Computed values

At the DFT-r2SCAN level, K2SrVB5O12 in P21 shows a splitting of the top two valence bands of 0.00 eV.
According to r2SCAN+rVV10, trigonal Cl₆NaTiTl in #149 has a splitting of the top two valence bands of 0.91 eV.
According to DFT-r2SCAN, trigonal FrHoK₂O₈P₂ in #164 has a splitting of the top two valence bands of 0.00 eV.
According to DFT-r2SCAN, lithium sodalite (Al₃ClLi₄O₁₂Si₃) has a splitting of the top two valence bands of 0.00 eV.
According to r2SCAN+rVV10, monoclinic C₁₃H₁₅Cl₄NO₄ in #4 has a splitting of the top two valence bands of 0.00 eV.
At the r2SCAN+rVV10 level, C11H12OS2 in P-1 shows a splitting of the top two valence bands of 0.02 eV.
At the DFT-r2SCAN level, cubic P₁₂Ru₄Th in #204 shows a splitting of the top two valence bands of 0.85 eV.
At the DFT-r2SCAN level, gamma-Li₃O₄V shows a splitting of the top two valence bands of 0.00 eV.
At the DFT-r2SCAN level, Lu(OH)3 in R-3 shows a splitting of the top two valence bands of 0.00 eV.
According to DFT-r2SCAN, Sr3PrRhO6 in R-3c has a splitting of the top two valence bands of 0.00 eV.
At the r2SCAN+rVV10 level, rhombohedral As₂KPa in #166 shows a splitting of the top two valence bands of 0.18 eV.
According to r2SCAN+rVV10, C26H34I2N6Ni in P-1 has a splitting of the top two valence bands of 0.01 eV.
According to DFT-r2SCAN, tetragonal Bi₂MgO₆Ti in #99 has a splitting of the top two valence bands of 0.00 eV.
At the r2SCAN+rVV10 level, K2BiInBr6 in R3 shows a splitting of the top two valence bands of 1.88 eV.
According to DFT-r2SCAN, cubic Be₅Pt in #216 has a splitting of the top two valence bands of 1.14 eV.
According to r2SCAN+rVV10, monoclinic Au₂P₂Rb₂S₆ in #12 has a splitting of the top two valence bands of 0.16 eV.
At the DFT-r2SCAN level, monoclinic Li₄O₇P₂ in #15 shows a splitting of the top two valence bands of 0.00 eV.
At the DFT-r2SCAN level, rhombohedral Ba₃InLaO₆ in #167 shows a splitting of the top two valence bands of 0.02 eV.
According to DFT-r2SCAN, delafossite CuO₂Sc in #166 has a splitting of the top two valence bands of 0.55 eV.
At the r2SCAN+rVV10 level, tetragonal Br₆PoRb₂ in #87 shows a splitting of the top two valence bands of 0.19 eV.
According to DFT-r2SCAN, Ruddlesden–Popper Ag₂La₂O₁₀Ti₃ has a splitting of the top two valence bands of 0.00 eV.
At the DFT-r2SCAN level, monoclinic K₄Pb₉ in #11 shows a splitting of the top two valence bands of 0.24 eV.
At the r2SCAN+rVV10 level, rhombohedral Cl₃IrTe₆ in #167 shows a splitting of the top two valence bands of 0.00 eV.
According to r2SCAN+rVV10, monoclinic C₁₂H₁₀CdN₂O₈ in #13 has a splitting of the top two valence bands of 0.00 eV.